First-principles data

Calculations on Ca1 Mg2 Se3 [Immm] with r2SCAN meta-GGA yield a strongest infrared line of 197 cm-1, a strongest infrared line's intensity of 719 km/mol, a total infrared intensity of 2485 km/mol and a highest polar longitudinal frequency of 304 cm-1.
With PBEsol+U, we obtain for Gd6 O12 W1 [R-3] a strongest infrared line of 300 cm-1, a strongest infrared line's intensity of 6967 km/mol, a total infrared intensity of 20241 km/mol and a highest polar longitudinal frequency of 655 cm-1.
With r2SCAN meta-GGA, we obtain for Rh2O3 [Pbcn] a strongest infrared line of 557 cm-1, a strongest infrared line's intensity of 305 km/mol, a total infrared intensity of 1415 km/mol and a highest polar longitudinal frequency of 667 cm-1.
Calculations on Cs3NaMo2O8 [P-3m1] with r2SCAN meta-GGA yield a strongest infrared line of 822 cm-1, a strongest infrared line's intensity of 2608 km/mol, a total infrared intensity of 5402 km/mol and a highest polar longitudinal frequency of 930 cm-1.
With r2SCAN meta-GGA, we obtain for Ge3O4 [Pbam] a strongest infrared line of 375 cm-1, a strongest infrared line's intensity of 1989 km/mol, a total infrared intensity of 5905 km/mol and a highest polar longitudinal frequency of 691 cm-1.
Calculations on Ag2 As1 P1 S4 [P1] with r²SCAN+rVV10 and r²SCAN yield a strongest infrared line of 351 cm-1, a strongest infrared line's intensity of 273 km/mol, a total infrared intensity of 1490 km/mol and a highest polar longitudinal frequency of 499 cm-1.
Calculations on Ba1 Co1 Cu1 F6 [C2] with r²SCAN+U and HSE06 yield a strongest infrared line of 362 cm-1, a strongest infrared line's intensity of 326 km/mol, a total infrared intensity of 1866 km/mol and a highest polar longitudinal frequency of 519 cm-1.
With r2SCAN meta-GGA, we obtain for α-BaZn2As2 a strongest infrared line of 177 cm-1, a strongest infrared line's intensity of 188 km/mol, a total infrared intensity of 1395 km/mol and a highest polar longitudinal frequency of 229 cm-1.
With r²SCAN+rVV10 and r²SCAN, we obtain for cubic perovskite CsCaBr3 [Pm-3m] a strongest infrared line of 219 cm-1, a strongest infrared line's intensity of 535 km/mol, a total infrared intensity of 669 km/mol and a highest polar longitudinal frequency of 258 cm-1.
With r2SCAN meta-GGA, we obtain for Cl1 O4 Sr2 V1 [Pbcm] a strongest infrared line of 815 cm-1, a strongest infrared line's intensity of 989 km/mol, a total infrared intensity of 4171 km/mol and a highest polar longitudinal frequency of 916 cm-1.
With r2SCAN meta-GGA, we obtain for Hf1 O12 P3 Ta1 [R3c] a strongest infrared line of 929 cm-1, a strongest infrared line's intensity of 5809 km/mol, a total infrared intensity of 23024 km/mol and a highest polar longitudinal frequency of 1273 cm-1.
Calculations on cubic BaSnO3 [Pm-3m] with r2SCAN meta-GGA yield a strongest infrared line of 247 cm-1, a strongest infrared line's intensity of 2074 km/mol, a total infrared intensity of 4039 km/mol and a highest polar longitudinal frequency of 710 cm-1.
Calculations on MgV3O8 [C2/c] with r²SCAN+U and HSE06 yield a strongest infrared line of 730 cm-1, a strongest infrared line's intensity of 2731 km/mol, a total infrared intensity of 13698 km/mol and a highest polar longitudinal frequency of 1062 cm-1.
With r²SCAN+rVV10 and r²SCAN, we obtain for KLaGeS4 [P21] a strongest infrared line of 227 cm-1, a strongest infrared line's intensity of 327 km/mol, a total infrared intensity of 1948 km/mol and a highest polar longitudinal frequency of 441 cm-1.
With r²SCAN+U and HSE06, we obtain for NiSb2F8 [C2/c] a strongest infrared line of 268 cm-1, a strongest infrared line's intensity of 501 km/mol, a total infrared intensity of 2905 km/mol and a highest polar longitudinal frequency of 643 cm-1.
Calculations on Na2 O3 Ti1 [C2/c] with r2SCAN meta-GGA yield a strongest infrared line of 297 cm-1, a strongest infrared line's intensity of 1212 km/mol, a total infrared intensity of 3800 km/mol and a highest polar longitudinal frequency of 859 cm-1.
Calculations on N6 Sr1 [Fddd] with r2SCAN meta-GGA yield a strongest infrared line of 2171 cm-1, a strongest infrared line's intensity of 2357 km/mol, a total infrared intensity of 4419 km/mol and a highest polar longitudinal frequency of 2247 cm-1.
With r2SCAN meta-GGA, we obtain for La2Hf2O7 [P21] a strongest infrared line of 251 cm-1, a strongest infrared line's intensity of 847 km/mol, a total infrared intensity of 11786 km/mol and a highest polar longitudinal frequency of 782 cm-1.
Calculations on Mg1 Na4 Se6 Si2 [C2] with r2SCAN meta-GGA yield a strongest infrared line of 405 cm-1, a strongest infrared line's intensity of 484 km/mol, a total infrared intensity of 2964 km/mol and a highest polar longitudinal frequency of 532 cm-1.
With r2SCAN meta-GGA, we obtain for orthorhombic BaSi2 [Pnma] a strongest infrared line of 117 cm-1, a strongest infrared line's intensity of 120 km/mol, a total infrared intensity of 587 km/mol and a highest polar longitudinal frequency of 506 cm-1.
With r²SCAN+rVV10 and r²SCAN, we obtain for Cu1 K1 Te1 [P6_3/mmc] a strongest infrared line of 183 cm-1, a strongest infrared line's intensity of 102 km/mol, a total infrared intensity of 211 km/mol and a highest polar longitudinal frequency of 194 cm-1.
Calculations on Cu2 O3 [R-3c] with r²SCAN and PBEsol+U yield a strongest infrared line of 497 cm-1, a strongest infrared line's intensity of 1676 km/mol, a total infrared intensity of 3358 km/mol and a highest polar longitudinal frequency of 529 cm-1.
With r2SCAN meta-GGA, we obtain for Ca3 Ge2 P4 [P2_1/c] a strongest infrared line of 244 cm-1, a strongest infrared line's intensity of 579 km/mol, a total infrared intensity of 4756 km/mol and a highest polar longitudinal frequency of 395 cm-1.
Calculations on scheelite-type NdAsO4 with r2SCAN meta-GGA yield a strongest infrared line of 784 cm-1, a strongest infrared line's intensity of 1678 km/mol, a total infrared intensity of 4257 km/mol and a highest polar longitudinal frequency of 890 cm-1.
Calculations on BaSn2O3 [C2] with r2SCAN meta-GGA yield a strongest infrared line of 430 cm-1, a strongest infrared line's intensity of 938 km/mol, a total infrared intensity of 4028 km/mol and a highest polar longitudinal frequency of 695 cm-1.
With r2SCAN meta-GGA, we obtain for Mg3 Mo1 N4 [Pmn2_1] a strongest infrared line of 694 cm-1, a strongest infrared line's intensity of 2059 km/mol, a total infrared intensity of 8199 km/mol and a highest polar longitudinal frequency of 882 cm-1.
With r²SCAN+rVV10 and r²SCAN, we obtain for Ag2 Be1 Si1 Te4 [I-4] a strongest infrared line of 438 cm-1, a strongest infrared line's intensity of 671 km/mol, a total infrared intensity of 1727 km/mol and a highest polar longitudinal frequency of 448 cm-1.
Calculations on Au1 Ge1 Sc1 [F-43m] with r2SCAN meta-GGA yield a strongest infrared line of 228 cm-1, a strongest infrared line's intensity of 180 km/mol, a total infrared intensity of 204 km/mol and a highest polar longitudinal frequency of 234 cm-1.
With r2SCAN meta-GGA, we obtain for Bi1 Cs1 O2 [C2/c] a strongest infrared line of 221 cm-1, a strongest infrared line's intensity of 1123 km/mol, a total infrared intensity of 2155 km/mol and a highest polar longitudinal frequency of 595 cm-1.
Calculations on In1 O6 Sr2 Ta1 [C2/m] with r2SCAN meta-GGA yield a strongest infrared line of 581 cm-1, a strongest infrared line's intensity of 1352 km/mol, a total infrared intensity of 9979 km/mol and a highest polar longitudinal frequency of 742 cm-1.
Calculations on SbO(AsO4) [C2/c] with r2SCAN meta-GGA yield a strongest infrared line of 801 cm-1, a strongest infrared line's intensity of 1048 km/mol, a total infrared intensity of 4858 km/mol and a highest polar longitudinal frequency of 962 cm-1.
With r2SCAN meta-GGA, we obtain for Ca2 La1 Nb1 O6 [R3] a strongest infrared line of 332 cm-1, a strongest infrared line's intensity of 2957 km/mol, a total infrared intensity of 11586 km/mol and a highest polar longitudinal frequency of 728 cm-1.